Simulation summary

tetragonal MgMn5O8 (I-4m2), Fe incorporated on the Mn sublattice (site 1 of 2), 1 in 10; r²SCAN (remark: not the ground state); total spin moment per cell 41.04 μB; maximum local spin moment 4.418 μB
monoclinic MgH4O2At2 (C2/m), neutral At vacancy, 36-atom cell; rMGGAC; total spin moment per cell 1.006 μB; maximum local spin moment 0.095 μB
W4STe7 (P3m1), As substituting for Te (site 1 of 7), 1 in 28; HSE06 (remark: doubtful); total spin moment per cell 1 μB
cubic BaFeO3 (Pm-3m), Cl substituting for O, 1 in 24; LDA (remark: doubtful: the result may owe much to the strain of another method's geometry); total spin moment per cell 30.33 μB; maximum local spin moment 2.996 μB
Sr2MnSi2O7 melilite, neutral Si vacancy, 48-atom cell; PBEsol; total spin moment per cell 16 μB; maximum local spin moment 3.252 μB
orthorhombic AsOF (Pna21), Sn incorporated on the As sublattice, 1 in 8; r2SCAN+rVV10; total spin moment per cell 1 μB; maximum local spin moment 0.399 μB
antifluorite Li2O, Sc incorporated on the Li sublattice, 1 in 32; r²SCAN; total spin moment per cell 2 μB; maximum local spin moment 0.471 μB
ScAlO3 perovskite, H incorporated on the O sublattice (site 1 of 2), 1 in 24; r2SCAN+D3(BJ)-ATM; total spin moment per cell 1 μB; maximum local spin moment 0.409 μB
KMg4Sb3 (P4/mmm), Ag substituting for Mg, 1 in 16; DD-r2SCANH (remark: doubtful); total spin moment per cell 1 μB
beta-HgS (F-43m), Co incorporated on the Hg sublattice, 1 in 16; r2SCAN+rVV10; total spin moment per cell 2.926 μB; maximum local spin moment 2.364 μB
α-P3N5 (C2/c), Si incorporated on the N sublattice (site 3 of 3), 1 in 30; PBEsol; total spin moment per cell 1 μB; maximum local spin moment 0.251 μB
Pb3O4 (Pbam), Bi substituting for Pb (site 1 of 2), 1 in 12; rev-vdW-DF2 (remark: doubtful: the moment doesn't fit the electron count, so bands are partly filled on this k-mesh); total spin moment per cell 0.771 μB; maximum local spin moment 0.108 μB
YMnGeO5 (P-1), Sb substituting for Ge, 1 in 4; SOGGA11; total spin moment per cell 1 μB; maximum local spin moment 4.443 μB
rhombohedral Li2TaBiO6 (R3), Hf incorporated on the Ta sublattice, 1 in 7; LDA (remark: doubtful); total spin moment per cell 0.018 μB; maximum local spin moment 0.001 μB
pyrochlore Ca2Ta2O7, Bi incorporated on the Ca sublattice, 1 in 8; rev-vdW-DF2 (remark: doubtful); total spin moment per cell 0.086 μB; maximum local spin moment 0.018 μB
rhombohedral ScAsO3 (R3m), neutral Sc vacancy, 35-atom cell; PBEsol (remark: doubtful: the moment doesn't fit the electron count, so bands are partly filled on this k-mesh); total spin moment per cell 0.611 μB; maximum local spin moment 0.059 μB
orthorhombic SrCaHf2O6 (Imm2), In incorporated on the Hf sublattice, 1 in 6; AK13; total spin moment per cell 1 μB; maximum local spin moment 0.140 μB
rhombohedral Na3LuCl6 (R-3), neutral Cl self-interstitial, 30-atom cell; optPBE-vdW; total spin moment per cell 1 μB; maximum local spin moment 0.357 μB
moissanite-6H (SiC), Cr incorporated on the Si sublattice (site 3 of 3), 1 in 24; PBEsol; total spin moment per cell 2 μB; maximum local spin moment 1.686 μB
hexagonal KZnP (P63/mmc), Sn incorporated on the P sublattice, 1 in 8; GAM (remark: doubtful: the moment doesn't fit the electron count, so bands are partly filled on this k-mesh); total spin moment per cell 0.556 μB; maximum local spin moment 0.132 μB
rhombohedral Al7P2AsSb4 (R3m), Sn incorporated on the Sb sublattice (site 1 of 4), 1 in 16; r²SCAN (remark: doubtful: the moment doesn't fit the electron count, so bands are partly filled on this k-mesh); total spin moment per cell 0.556 μB; maximum local spin moment 0.094 μB
trigonal Hf3Zr2S9Se (P3m1), P incorporated on the S sublattice (site 7 of 9), 1 in 27; r2SCAN+D3(BJ); total spin moment per cell 1 μB; maximum local spin moment 0.383 μB
orthorhombic K3NbSe2Te2 (Fmm2), neutral Nb vacancy, 32-atom cell; AM05; total spin moment per cell 0.999 μB; maximum local spin moment 0.185 μB
cubic Fe2GaAl (Fm-3m), neutral Al vacancy, 32-atom cell; PBEsol (remark: doubtful); total spin moment per cell 12.35 μB